DFT results

As measured, bulk PdSeS (PdS2 type) has a band gap of 0.65 eV. GGA-PBE gives the (100) surface of PdSeS [Pca21] (11.5 Å film) a theoretical bandgap energy of 0.00 eV. r²SCAN predicts that the (11-20) surface of hexagonal HfZrN2 [P-6m2] (9.5 Å thick) has a workfunction of 3.95 eV.